Simulation summary

compound & space group & functional & calculated SOC-corrected minimum direct gap [eV] \\
\hline
Bi$_{14}$Mo$_5$O$_{36}$ & C2, #5 & r2SCAN & 2.79 \\
Ag2CdSiTe3Se & Cm & r²SCAN+rVV10 & 0.56 \\